the fragmentation of adsorbed SiH3OCH3 into CH3O and SiH3 adspecies on Si-terminated NbSi2(10-12) was studied in harmonic transition-state theory on rev-vdW-DF2 (remark: this method missed its lab check on barriers; the barrier may be too low, as DFT didn't follow the whole path), where its log10(kf/s⁻¹) at 200 °C equals 10.8, its log10(kf/s⁻¹) at 300 °C equals 11.3, its log10(kf/s⁻¹) at 400 °C equals 11.6, its log₁₀(k_−1/s⁻¹), reverse step, per site with θ = 1 for each reacting adsorbate, T = 300 °C equals 6.4 and its log₁₀ of the surface reaction probability per collision from the gas phase at 300 °C equals 0.0.
Within r²SCAN ΔSCF on r²SCAN+rVV10 geometries, a C atom (in C2H5Al; bonded to 3 H and C) of the adsorbed product of the step O-H* + O-AlEt2* → (O)2AlEt* + C2H6 (earlier: AlEt3 monomer binds at O-H and loses Et as C2H6) on OH-terminated amorphous SiO2 (4.1 OH nm⁻²) (coverage 0.69 × 10¹⁴ cm⁻²) (remark: its lab check passed, but had no case like this; one small patch, and a learned potential made the glass; the surface is metastable, as it has a lower form; the product may have lower forms) is found to have a C 1s binding energy (referenced to the vacuum level of the adsorbate-free surface, calibrated to one measured line) of 290.52 eV.